With HSE06 on r²SCAN geometries, we obtain for the As vacancy at the undissociated screw dislocation in gallium(III) arsenide (No. 216) (Burgers vector 1/2⟨110⟩, line along ⟨110⟩, core structure: glide set, reconstructed with a double period, one defect per 16.0 Å of line) (remark: not checked against measurements) a transition level above the bulk valence band (-1/-3, in the bulk) of 1.13 eV.